[PBEsol] Ta2NbNi3Al6 (Cm), neutral Nb-on-Al antisite (site 3 of 6), 36-atom cell, from the pure elements: formation energy E_f = -0.1 eV
[r2SCAN] MgZrTa2O8 (P2), neutral H interstitial, 24-atom cell, from the pure elements: formation energy E_f = 2.0 eV
[BEEF-vdW] AlGaAsSb (P4̄m2), neutral Ga-site vacancy, 32-atom cell, from the pure elements (remark: doubtful: it includes the strain energy of another functional's geometry): formation energy E_f = 2.1 eV
[PBEsol] SnSi₁₁ (tin silicide) (C222), neutral F interstitial, 24-atom cell, Sn-rich: formation energy E_f = -1.8 eV